{"compound": "gallium germanide (Ga6Ge5)", "space_group": "R-3c", "method": "DFT (r2SCAN)", "interband contribution to ε2 at 3 eV": 29, "interband contribution to ε2 at 5 eV": 6.9}
{"compound": "BaSrLa2", "space_group": "P4mm", "method": "DFT (r2SCAN)", "interband contribution to ε2 at 3 eV": 4.7, "interband contribution to ε2 at 5 eV": 1.9}
{"compound": "Ta-Nb-Au compound Ta2NbAu2", "space_group": "I4/mmm", "method": "DFT (r2SCAN)", "interband contribution to ε2 at 0.5 eV": 46, "interband contribution to ε2 at 0.75 eV": 32, "interband contribution to ε2 at 1 eV": 29, "interband contribution to ε2 at 1.25 eV": 24, "interband contribution to ε2 at 1.5 eV": 23, "interband contribution to ε2 at 2 eV": 22}
{"compound": "magnesium iridium oxide (MgIr2O6)", "space_group": "P4_2/mnm", "method": "DFT (r2SCAN)", "interband contribution to ε2 at 0.5 eV": 31, "interband contribution to ε2 at 0.75 eV": 25, "interband contribution to ε2 at 1 eV": 24, "interband contribution to ε2 at 1.25 eV": 15, "interband contribution to ε2 at 1.5 eV": 10, "interband contribution to ε2 at 2 eV": 3.7}
{"compound": "Sr-La-Sn compound SrLaSn2", "space_group": "P4/mmm", "method": "DFT (r2SCAN)", "interband contribution to ε2 at 3 eV": 13, "interband contribution to ε2 at 5 eV": 6.5}
{"compound": "ScGeTe3", "space_group": "P2_1/m", "method": "r2SCAN+rVV10", "interband contribution to ε2 at 0.5 eV": 10, "interband contribution to ε2 at 0.75 eV": 21, "interband contribution to ε2 at 1 eV": 10, "interband contribution to ε2 at 1.25 eV": 11, "interband contribution to ε2 at 1.5 eV": 10, "interband contribution to ε2 at 2 eV": 12}
{"compound": "Zn-Ga-Sn compound ZnGa4Sn", "space_group": "P6/mmm", "method": "DFT (r2SCAN)", "interband contribution to ε2 at 0.5 eV": 242, "interband contribution to ε2 at 0.75 eV": 182, "interband contribution to ε2 at 1 eV": 103, "interband contribution to ε2 at 1.25 eV": 60, "interband contribution to ε2 at 1.5 eV": 42, "interband contribution to ε2 at 2 eV": 17}
{"compound": "Sr2CuAg", "space_group": "Amm2", "method": "DFT (r2SCAN)", "interband contribution to ε2 at 3 eV": 4.2, "interband contribution to ε2 at 5 eV": 1.6}